Calculated properties

At the hybrid DFT (HSE06) level, Ge_Ga-C_O in monoclinic gallium oxide (charge 0, spin 1/2, on the Ga site with 4 O at a mean 1.84 Å and the O site with 3 Ga at a mean 1.87 Å, about C1 symmetry, nucleus: Ga with 3 O at 1.85 to 1.90 Å and 1 C at 1.89 Å, 1.89 Å from the atom with the most spin) shows a CQ(⁶⁹Ga) of -38.2 MHz, an electric field gradient asymmetry parameter of 0.46, an atomic spin population (Voronoi partitioning) of 0.009 electrons, a s-projected spin magnetization within the atom's PAW sphere of -0.009 electrons, a PAW-sphere p spin population of the atom of -0.004 electrons and a Nd↑ − Nd↓ in the atom's PAW sphere of 0.013 electrons. At the ωB97X-D3(BJ) level, gaseous Co(Me-amd)2 (Me-amd: N,N'-dimethylacetamidinate) shows a molecular dipole moment of 0.03 D. At the r2SCAN+rVV10//rev-vdW-DF2 level, AlCl2F adsorbed on Al-terminated NiAl(100) (remark: the same calculation in rev-vdW-DF2 missed its lab check on binding energies) shows a harmonic Gibbs free energy of adsorption at 10 Pa and 200 °C of -1.69 eV, a harmonic Gibbs free energy of adsorption at 10 Pa and 300 °C of -1.43 eV and a harmonic Gibbs free energy of adsorption at 10 Pa and 400 °C of -1.17 eV. At the G0W0@ωB97X-D3(BJ)//ωB97X-D3(BJ) level, gaseous Nb(CF3)Cl4 (name: tetrachloro(trifluoromethyl)niobium) (remark: not checked against measurements) shows a binding energy of occupied level 19, counted from the highest, with levels of like energy grouped of 37.9 eV and a binding energy of occupied level 20, counted from the highest, with levels of like energy grouped of 40.4 eV. At the DFT (r2SCAN) level, Be on C's site next to interstitial H in C [Fd-3m] (charge -1) (remark: such values missed their lab check; one k-point can split like atoms by about 0.3 eV) shows an initial-state C 1s BE shift vs. pristine bulk (one atom, 1.4 Å from defect center) of -1.31 eV, an initial-state C 1s BE shift vs. pristine bulk (one atom, 1.5 Å from defect center) of -2.63 eV, an average change in carbon 1s binding energy from its perfect-crystal value for 2 atoms 1.9 Å from the defect center (initial-state approximation) of -3.30 eV, an average initial-state C 1s core-level shift (CLS, binding-energy scale) from pristine bulk for 2 atoms in the shell 2.3 Å from the defect center, lower in value of the shell's 2 environments of -0.90 eV, an initial-state C 1s core-level binding energy shift relative to the pristine crystal, averaged over 2 atoms at 2.3 Å from the defect center (higher value of 2 inequivalent site types at that distance) of -0.68 eV and a C 1s binding energy shift from the defect-free crystal in the initial-state approximation, for one atom 2.6 Å from the defect centre (lower value of 2 site types at this distance) of -0.91 eV. According to DD-RSH-CAM, vanadium substituting for aluminum in YAl3N4 [Cm, No. 8] (chemically ordered alloy, 2a site, 4 N neighbors, mean bond length 1.95 Å) (remark: less sure for a partly filled d or f shell; this method missed its lab check) has a transition level ε(+2/+1) measured from the VBM of 1.28 eV, a transition level ε(+2/+1) measured down from the CBM of 2.98 eV, a transition level ε(+1/0) measured from the VBM of 1.88 eV, a donor ionization energy (+1/0) of 2.38 eV, an acceptor ionization energy (0/−1) of 3.96 eV and a transition level ε(0/−1) measured down from the CBM of 0.30 eV. At the hybrid DFT (HSE06) level, the K_Al defect in ordered Ga0.125Al0.875N [Cm, No. 8] (chemically ordered alloy, 2a site, 4 N neighbors, mean bond length 1.90 Å) shows a nearest-neighbour K–N distance, charge state +2 of 2.34 angstrom, a distance of the K atom from the lattice site, charge +2 of 0.02 angstrom, a nearest-neighbour K–N distance, charge state +1 of 2.34 angstrom, a distance of the K atom from the lattice site, charge +1 of 0.08 angstrom, a nearest-neighbour K–N distance, charge state 0 of 2.32 angstrom and a distance of the K atom from the lattice site, charge 0 of 0.17 angstrom. At the hybrid DFT (HSE06) level, the Ca_i defect in gallium phosphide (in the lowest-energy configuration along its migration path) (remark: not checked against measurements) shows a defect relaxation volume in charge state +2 at EF = E_VBM of 26.6 Å³ and a ΔV_rel (q = +2, EF = EC) of 20.2 Å³. At the DFT (r2SCAN) level, Sn_Hf-In_Hf in monoclinic hafnium oxide (charge -1, atom: O with 2 Hf at 2.12 to 2.24 Å, 1 Sn at 2.14 Å and 1 In at 2.26 Å, 2.1 Å from the defect) shows a ground-state Bader charge of O of -1.33 e and a shift in the QTAIM atomic charge of O from its value in the defect-free crystal of 0.02 e. At the hybrid DFT (HSE06) level, the Li_Mo defect in 3R-molybdenum disulfide (Δμi = 0 for all elements, relative to the elemental phases) (remark: a hybrid suits this metal reservoir poorly; not checked against measurements) shows a formation energy ΔEf with the Fermi level at the center of the bandgap of 4.53 eV, a lowest-formation-energy charge state at midgap of -1 e, a defect formation energy of the 0 charge state for EF at the valence band edge of 5.07 eV, a defect formation energy of the -1 charge state for EF at the valence band edge of 5.18 eV, a defect formation energy of the -2 charge state for EF at the valence band edge of 5.91 eV and a defect formation energy of the -3 charge state for EF at the valence band edge of 7.14 eV. According to optB88-vdW//rev-vdW-DF2, SiH3 on Si-terminated MnP-type RhSi(011) (cell axes b < a < c) pre-covered with 10.1 F/nm² (1.58 nm² surface supercell) (remark: the same calculation in rev-vdW-DF2 missed its lab check on clean surfaces; the surface itself rearranges; the layer rearranges into a lower form than its reference; the layer has a lower arrangement that the search missed; may include a further rebuilding of the surface) has an E_form using SiH4 gas and H2 gas as references of -1.22 eV. According to DFT (r2SCAN), a Ga atom (bonded to 4 O; 3.90 Å from the defect) (the higher in shift of 2 such) at an O vacancy (charge 0; the missing O was bonded to 1 In and 2 Ga; nearest metals Ga at 1.7 Å, Ga at 1.8 Å, In at 2.6 Å, In at 3.2 Å and Zn at 3.5 Å) in amorphous indium gallium zinc oxide with an atomic ratio of In:Ga:Zn = 2:3:1 (remark: not checked against measurements; a learned potential made the glass; with the core hole its sign may differ) has an initial-state Ga 1s core-level shift (CLS) from the mean Ga binding energy in the defect-free film of -0.08 eV and an initial-state contribution to the Ga 1s binding energy shift, referenced to the same atom with no defect present of -0.01 eV. According to RPBE on rescaled r2SCAN geometries, a free-standing (100) nanofilm (thickness 1.67 nm) of platinum dialuminide [Fm-3m, No. 225] (conduction along [001] at 300 K, 11 layers of atoms, each face ending in aluminum) (remark: not checked against measurements) has a width-normalized ballistic conductance of 17.0 G₀/nm, a specific ballistic conductance Gb/A of 0.776 ×10¹⁵ S/m², a ballistic G/A as a fraction of the bulk value of 0.864 and a conductivity relative to bulk at the same constant relaxation time of 0.786. At the hybrid DFT (HSE06) level, O interstitial near the amorphous Al2O3/amorphous InGaZnO4 interface (amorphous Al2O3 layer, 0.9 Å away from interface 2, bonded to 2 oxygen when the charge is +2 and to 3 aluminum when it is -2) (remark: one site in one model; not converged with the cell's size; its depth differs with its charge; this method missed its lab check) shows an effective U for charge state +1 of 1.09 eV and an effective U for charge state 0 of 1.29 eV. At the level of a mean-field microkinetic model on rev-vdW-DF2 (worse than guessing on published processes), thermal ALD of ZrSi2 on Si-terminated ZrSi2(021) (axes c < a < b) from Zr(CH3O)(MeCp)2(CH3), then SiHCl3, then H2 (doses: 10 Pa for 2 s then 100 Pa for 10 s then 100 Pa for 10 s, with 5 s purges) (remark: this model missed its lab check; the model has no sink for the precursor's carbon, so any that stays limits growth; some by-products' volatility is assumed; saturation is unsure, as dense layers rebuild the surface; no growth of ZrSi2, with solid C favoured; that may be false, as this functional puts deposition too far uphill) shows a net growth per cycle (GPC) of Si at 200 °C of -0.036 atoms/nm² and a net growth per cycle (GPC) of Zr at 200 °C of 0.00 atoms/nm². At the PBEsol + Landauer transport level, Cl substituting for Si at the (101) twin boundary in C54 TiSi2 (2.49 solute atoms nm⁻², cell setting with a shortest and c longest) (remark: the same calculation in r2SCAN missed its lab check on pure metals' clean boundaries; the solute hardly binds there; the solute's site lies off the boundary plane; may not be converged) shows an increase in resistance-area product over the clean boundary of 0.171 fΩ m², a resistance–area product (RA) of 1.14 fΩ m², a mean electron reflectivity of 42.3 % and a Landauer conductance divided by cross-sectional area of 0.3707 ×10¹⁵ S/m². At the hybrid DFT (HSE06) level, an In atom (bonded to 5 O at 2.06 to 2.27 Å and 1 F at 2.37 Å; bonded to the added F; 2.6 Å into the amorphous InGaZnO4 from the interface) at an O vacancy with added F (charge +1; 1.9 Å into the amorphous InGaZnO4 from the interface) in a stack of a-SiO2 on a-InGaZnO4 (model 2) (remark: one small model of the interface) shows an indium partial atomic charge (IAO scheme, ground state) of 1.25 e. According to HISS, a vacancy of O in alpha-quartz GeO2 [P3121] (net spin 0 μB at charge +2 and 1 μB at charge +1) (remark: one charge is never the lowest (negative U); an unsure charge correction) has a mass-weighted displacement ΔQ between charge states +2 and +1 of 12.52 amu^½ Å and a largest atomic displacement between the +2 and +1 charge states of 1.26 angstrom. At the HSE06-D3(BJ)//r2SCAN+rVV10 level, the reaction SiH4(g) + H* → SiH3* + H2(g) (exchange with a surface group; the molecule's Si atom gives one of its own H atoms to the leaving group, and takes the surface's) at a surface Si atom on H-covered 4H-SiC(0001) (0.98 nm² cell) (remark: not checked against measurements) shows a reaction energy for the lowest-energy site found, between separated reactants and separated products of 0.00 eV. At the optB86b-vdW on r2SCAN geometries level, hafnium diffusion via vacancies in nickel disilicide [Fm-3m, No. 225] (on the Ni sublattice, in a pair with one Ni vacancy) (remark: not checked against measurements; activation energies built on it missed their lab check) shows a migration energy for three-dimensional diffusion of 2.87 eV and a highest saddle-point energy for solute jumps, relative to the most stable solute–vacancy pair of 2.87 eV. According to r2SCAN+rVV10, the etch step CH2F2(g) → CH2F (on 1 Cu) + F (on 1 Cu), with the surface's Cu-Cu and Cu-Cu formed (CH2F2 breaking its C-F bond) on Cu2O(111) (clean surface) (1.24 nm² supercell) (remark: not checked against measurements; a higher saddle may lie on the way; the saddle covers only a later part of the step; the surface is metastable, as it has a lower form) has an Ea (from the adsorbed state) of 1.23 eV, a TS energy relative to isolated reactants of 0.82 eV and an overall energy barrier (largest rise from any state to a later one) of 1.23 eV. At the ωB97M-V//r2SCAN+rVV10 level, the reaction ZrI3* + F* + HI(g) → ZrI4* + HF(g) at a top Zr atom (originally bonded to 6 F) on β-ZrF4(-111) (1.80 nm² cell) (remark: not checked against measurements) shows a ΔE of ligand uptake of 1.21 eV. At the HSE06-D3(BJ)//r2SCAN+rVV10 level, the etch step (*O)SiF3 + COF2(g) → *OCOF + SiF4(g) (COF2 breaking the last Si-O back bond; once the site has reacted with 2 HF) on a-SiO2 with 4.1 F atoms/nm² (four-coordinate Si site, Si-F = 1.56/1.57/1.57 Å and Si-O = 1.60 Å in the initial state, 1.60 Å bond dissociates, 1.45 nm² periodic cell) (remark: not checked against measurements; a better way to the gas may need less; one patch of a glass that a learned potential made; one site of one small amorphous model; the surface is metastable, as it has a lower form) shows an energy required to desorb the volatile reaction product of 0.39 eV. At the LAK on r2SCAN geometries level, a Zn atom (bonded to 4 O at 1.98 to 2.02 Å) in amorphous Ga-Zn oxide (Ga:Zn = 2:1) (defect-free, quenched sample 7) (remark: such values missed their lab check; a learned potential made the glass) shows a zinc-67 quadrupolar coupling C_Q of 11.6 MHz. At the HSE06//r2SCAN+rVV10 level, the removal of one surface atom as GeHCl2(g) on Ge(100)-(2×1):H (one H on each dimer atom) after adsorbing 4.7 HCl per nm² (surface unit cell of 1.28 nm²) (remark: not checked against measurements; a rebuilt layer, which a real surface needn't reach; an upper bound) shows an energy of removal at the most favourable site found, using surface ligands where any are needed of 2.39 eV. According to ωB97M-V//ωB97X-D3(BJ), the gas-phase ion-pair formation e⁻ + InMe2(iPr-amd) → InMe2⁺ + iPr-amd⁻ + e⁻ (iPr-amd: N,N'-diisopropylacetamidinato) (remark: not checked against measurements) has a thermochemical threshold at 0 K of 7.69 eV. According to DFT (r2SCAN), an extra Re atom in amorphous W50Si20N30 (relaxed from the largest voids, mean over sites) (remark: not checked against measurements; a learned potential made the glass; an estimate, as the glass settled further at some sites) has an insertion energy relative to bulk Re of 0.87 eV. At the binary-encounter-Bethe (BEB) theory on G0W0 levels//ωB97X-D3(BJ) level, gaseous Ru(O)H2 (name: dihydridooxoruthenium) (remark: not checked against measurements) shows a total ionization cross section at an incident electron energy of 10 eV of 0.0702 Å², a total ionization cross section at an incident electron energy of 12 eV of 0.430 Å², a total ionization cross section at an incident electron energy of 15 eV of 1.55 Å², a total ionization cross section at an incident electron energy of 20 eV of 3.50 Å², a total ionization cross section at an incident electron energy of 30 eV of 5.94 Å² and a total ionization cross section at an incident electron energy of 50 eV of 7.86 Å². According to DFT (r2SCAN), a Ge dangling bond (backed by three O) near the interface of GeO2 on Ge(110) (2.0 Å into the amorphous GeO2 from interface 2, total charge 0, reaction: Ge• + H2 → Ge-H + H) (remark: one path at one site in one model; an end point may not be fully relaxed; the end is hardly a minimum; only H's modes are counted; not checked against measurements) has a ZPE correction to Ea,fwd with ordinary hydrogen (protium) of -0.097 eV, a ΔE_ZPE‡ (forward, D) of -0.069 eV, a zero-point shift of the backward barrier, protium of -0.008 eV, a ZPE(transition state) − ZPE(final state) for deuterium of -0.006 eV, a ZPE correction to the reaction energy (H) of -0.089 eV and a ΔE_ZPE (reaction, D) of -0.063 eV. At the r2SCAN+rVV10 on r2SCAN geometries level, the recoil ejection of N from the surface of AlN(0001) with an F to top-Al ratio of 3:4 (primary knock-on atom N, 2.23 Å deeper than the outermost atom, 4 N–Al bonds to the slab, directed along the normal toward vacuum, 1.00 nm² cell, 0 K) (remark: not checked against measurements) shows an energy required to fully detach neutral N without re-optimisation of any atomic positions of 11.19 eV. At the RPBE at r2SCAN's lattice level, Be on Al's site next to O on As's site in zinc-blende AlAs [F-43m] (charge 0, C3v symmetry, local vibrational mode: the 2nd highest of 7, 2-fold degenerate) shows a harmonic vibrational frequency (64-site supercell, single k-point) of 460 cm^-1. At the HSE06 on r2SCAN geometries level, an In atom (with a share of the trapped electrons; neighbours O at 2.06, 2.14 and 2.17 Å; nearest metal In at 2.84 Å; 1.57 Å from the defect) at an O vacancy with one H 4.2 Å away (charge -1; as H on metal; the missing O was bonded to 2 In and 1 Zn; the metals nearest to the vacant site are In at 1.6 Å, In at 1.8 Å, Zn at 2.2 Å, Zn at 2.6 Å and In at 3.4 Å) in amorphous InGaZnO4 of low density (5.24 g/cm³) (remark: such values missed their lab check, which had only other elements; a learned potential made the glass; metals trap two of the electrons, and in HSE06 such forms are almost never as stable as charge +1) shows a nuclear quadrupole interaction constant C_Q(¹¹⁵In) of 315 MHz and a quadrupolar asymmetry parameter ηQ of 0.29.